formula; space group; method; remark; result
CoTe2; P63mc; r2SCAN+rVV10; -; "real relative permittivity (n² − k²) at 633 nm 2.1; dielectric loss factor ε″ at 633 nm wavelength 16"
Tl2HfI2Br4; C2/m; r2SCAN+rVV10; -; "magnitude of the Br quadrupole coupling constant 75.4 MHz; position of the highest-frequency peak in the bromine NQR spectrum 38.1 MHz"
MnGaGe; I4/mmm; DFT-r2SCAN; -; "volume-normalised absorption cross-section of a small spherical particle in water over 400–700 nm 12 μm²/μm³; volume-normalised absorption cross-section of a small spherical particle in water over 700–1350 nm 6.4 μm²/μm³"
C13H12ClCuN9S; Cmc2_1; r2SCAN+rVV10; -; atomic volume 10.1 Å3/atom
U2PN2; P-3m1; DFT-r2SCAN; -; "dNN(U–N) 2.28 angstrom; dNN(U–P) 2.86 angstrom"
Ag5BiS4; Pmmn; DFT-r2SCAN; -; "Ag 4d orbital occupancy per atom 9.8; VBM-referenced center of mass of the occupied Ag 4d partial DOS -4.01 eV; Bi 6s orbital occupancy per atom 1.9; VBM-referenced center of mass of the occupied Bi 6s partial DOS -10.95 eV; Bi 6p orbital occupancy per atom 2.3; S 3p orbital occupancy per atom 4.8"
AuGa; Pnma; DFT-r2SCAN; -; worst-axis ρ0λ 19.2 ×10⁻¹⁶ Ω m²
CoC8O4F4·4H2O; P-1; r2SCAN+U+rVV10; -; "energy above the ground-state hull 202 meV per atom; mass density 2.27 g/cc"
Mg6PdSn; P4/mmm; DFT-r2SCAN; -; "average net Bader charge per Mg atom 1.31 e; average net Bader charge per Pd atom -4.85 e; average net Bader charge per Sn atom -3.01 e"
elpasolite Cs2NaLuCl6; Fm-3m; DFT-HSE06; -; "computed minimum direct band gap 6.89 eV; computed band gap including spin-orbit coupling 6.82 eV"
Fr2TaSCl5; I4mm; r2SCAN+rVV10; -; "Vzz at the S nucleus -5.90 ×10²¹ V/m²; quadrupole asymmetry parameter for sulfur 0.00; magnitude of the S quadrupole coupling constant 9.89 MHz; position of the highest-frequency peak in the sulfur NQR spectrum 4.95 MHz"
La2RuSn2; C2/m; DFT-r2SCAN; -; "La 5d orbital occupancy per atom 2.1; occupied La 5d band center relative to the Fermi level -1.77 eV; La 4f orbital occupancy per atom 0.1; occupied La 4f band center relative to the Fermi level -1.31 eV; Ru 4d orbital occupancy per atom 7.5; occupied Ru 4d band center relative to the Fermi level -1.71 eV"
Sc6C2Sb3; I4/mmm; DFT-r2SCAN; metallic, and in good metals electrons carry most of the heat; "bulk/shear modulus ratio 1.65; P-wave velocity VP 5.63 km/s; transverse wave speed cT 3.26 km/s; average sound velocity 3.62 km/s; θ_Debye 391 K; minimal lattice thermal conductivity (k_min) 0.89 W/m-K"
V2FeAl; I4/mmm; DFT-r2SCAN; -; "net magnetization 0.59 T; spin polarization at EF -9 %"
NaV5Br12; P1; r2SCAN+U+rVV10; -; "effective mass of holes within the layers 11 m0; mh* (DOS) 9.0 m0; effective density of states at the valence band edge at room temperature 6.8e+20 per cm³; spacing between the uppermost valence band and the next one of like spin 0.01 eV; depth of the opposite-spin valence-band top below the VBM 0.25 eV"
SrRhGe; P4/nmm; r2SCAN+rVV10; -; "λ_dip (reflectance) 470 nm; reflectivity at the dip wavelength 31 %"
Sr2Ca4Bi3F2; I4/mmm; r2SCAN+rVV10; -; "real relative permittivity (n² − k²) at 633 nm 9.0; dielectric loss factor ε″ at 633 nm wavelength 0.92"
FrF4; P2_1/c; DFT-r2SCAN; -; atomic volume 21.6 Å3/atom
LaY2Al6; P6/mmm; DFT-r2SCAN; -; "average Bader volume per La atom 23.0 Å^3; average Bader volume per Y atom 17.3 Å^3; average Bader volume per Al atom 23.6 Å^3"
V(OH)F; P2_12_12_1; r2SCAN+U; -; spacing between the uppermost valence band and the next one of like spin 0.00 eV
chalcopyrite CdSnAs2; I-42d; r2SCAN+rVV10; -; "interband part of Im ε(ω) at a photon energy of 3 eV 8.5; interband part of Im ε(ω) at a photon energy of 5 eV 12"
C10H12F6O6; P2_1/c; r2SCAN+rVV10; -; "me*[010] 1.9 m0; effective electron mass at 6° to the c direction 35 m0"
KZrTe2; R3m; r2SCAN+rVV10; metallic, and in good metals electrons carry most of the heat; "bulk/shear modulus ratio 1.68; P-wave velocity VP 3.53 km/s; transverse wave speed cT 2.04 km/s; average sound velocity 2.26 km/s; θ_Debye 214 K; minimal lattice thermal conductivity (k_min) 0.43 W/m-K"
La4Pt2Au3; P-3m1; DFT-r2SCAN; -; "average net Bader charge per La atom 1.49 e; average net Bader charge per Pt atom -1.52 e; average net Bader charge per Au atom -0.98 e"